Calculated properties

Task: estimate the DFT (PBEsol) result for the LiZrSe₂(100) surface (I4₁/amd, no. 141).
Answer: surface energy 0.5 J m-2

Q: What does DFT (r2SCAN) give for the WTc(221) surface (P4₂/mmc, no. 131)?
A: The surface energy is 3.2 J m-2.

Q: What does DFT (r2SCAN) give for the HgCd₂ZnSb₄(001) surface (P2₁, no. 4)?
A: The surface energy is 0.3 J m-2.

Task: estimate the DFT (r2SCAN) result for the (0001) surface of Co3Ni4CuSi16 (R-3m) (no spin).
Answer: surface energy 1.3 J m-2

Task: estimate the DFT (r2SCAN) result for the CdAsP(001) surface (P4₁2₁2, no. 92).
Answer: surface energy 0.4 J m-2

Task: estimate the r2SCAN+D4 result for the Li₆BiTe₂(011̄4) surface (P3̄m1, no. 164).
Answer: surface energy 0.3 J m-2

Task: estimate the r2SCAN+D4 result for the (201) surface of Hg2Se (Cmcm) (remark: perhaps lowered by a distortion).
Answer: surface energy 0.3 J m-2

Q: What does DFT (r2SCAN) give for the Pb₃Cd₂O₈(210) surface (P4₃32, no. 212)?
A: The surface energy is 0.9 J m-2.

Q: What does DFT (r2SCAN) give for the TlBiTi₂O₆(011̄2) surface (R3m, no. 160)?
A: The surface energy is 0.5 J m-2.

Task: estimate the r2SCAN+rVV10 result for the (001) surface of Cs4HgCdSn2 (P-1).
Answer: surface energy 0.2 J m-2

Q: What does r2SCAN+rVV10 give for the Zn₂SiSe₄(100) surface (I4̄, no. 82)?
A: The surface energy is 0.6 J m-2.

Task: estimate the DFT (r2SCAN) result for the (001) surface of Ca4LaBi3O (P4/mmm).
Answer: surface energy 0.4 J m-2

Task: estimate the r2SCAN+rVV10 result for the GaS(0001) surface (R3m, no. 160).
Answer: surface energy 0.1 J m-2

Q: What does DFT (r2SCAN) give for the LiMo₃O₆(0001) surface (P6₃22, no. 182)?
A: The surface energy is 0.4 J m-2.

Q: What does DFT (r2SCAN) give for the (30-2) surface of ZnBe3Te4 (C2)?
A: The surface energy is 0.4 J m-2.

Task: estimate the r2SCAN+rVV10 result for the MgSn₂Te₃(011̄2) surface (P3̄m1, no. 164).
Answer: surface energy 0.3 J m-2

Task: estimate the DFT (r2SCAN) result for the Cu₂MgIn₂S₅(712̄) surface (Cm, no. 8).
Answer: surface energy 0.6 J m-2

Q: What does DFT (r2SCAN) give for the Cr₂AlB₂(061) surface (Cmmm, no. 65)?
A: The surface energy is 2.4 J m-2.

Q: What does DFT (r2SCAN) give for the LuZrCdTl₅(001) surface (P4mm, no. 99)?
A: The surface energy is 0.2 J m-2.

Task: estimate the r2SCAN+rVV10 result for the AgBi₃(112̄3) surface (R3̄m, no. 166) (remark: perhaps lowered by a distortion).
Answer: surface energy 0.6 J m-2

Task: estimate the DFT (r2SCAN) result for the (100) surface of Pt5Ga3 (Cmmm).
Answer: surface energy 1.4 J m-2

Task: estimate the DFT (r2SCAN) result for the (101) surface of Li3Cd2SiAs (P-4m2) (remark: may be polar).
Answer: surface energy 0.6 J m-2

Task: estimate the DFT (r2SCAN) result for the (011) surface of Cs5CuNi2Al2O10 (P1) (remark: may be polar).
Answer: surface energy 0.3 J m-2

Q: What does DFT (r2SCAN) give for the monoclinic BaBiO₃(112̄) surface (C2/m, no. 12)?
A: The surface energy is 0.6 J m-2.

Task: estimate the DFT (r2SCAN) result for the RbBaSb(011) surface (Pnma, no. 62).
Answer: surface energy 0.3 J m-2

Task: estimate the DFT (PBEsol) result for the Sr₂Cu₃Zn₈Al₆(101̄1) surface (R3̄m, no. 166).
Answer: surface energy 1.1 J m-2

Q: What does DFT (r2SCAN) give for the ScIr(BO₃)₂(101̄7) surface (R3̄, no. 148)?
A: The surface energy is 1.6 J m-2.

Task: estimate the DFT (r2SCAN) result for the (31-1) surface of MnBe2B2 (C2/m).
Answer: surface energy 1.6 J m-2

Task: estimate the DFT (r2SCAN) result for the Mn₃Ni₂Zn(201̄) surface (C2/m, no. 12).
Answer: surface energy 1.9 J m-2

Q: What does DFT (r2SCAN) give for the cubic Cu₃As(110) surface?
A: The surface energy is 0.8 J m-2.

Task: estimate the r2SCAN+rVV10 result for the Zr₂NbTe₇(101) surface (I4/mmm, no. 139).
Answer: surface energy 0.8 J m-2

Q: What does DFT (r2SCAN) give for the Li₃Pt₄Al(211) surface (Im3̄m, no. 229)?
A: The surface energy is 1.8 J m-2.